Ho$_{2}$Ni$_{2}$In [P4/mbm, tetragonal]; r²SCAN; free-carrier plasma energy without interband screening 3.93 eV; smallest principal value of unscreened ħω_p 3.58 eV; first (lowest) plasmon energy 13.90 eV; −ε′/ε″ (633 nm) 0.20; total solar absorptance of an opaque surface 38 %; visible light transmission (VLT) through a 10 nm film 26 %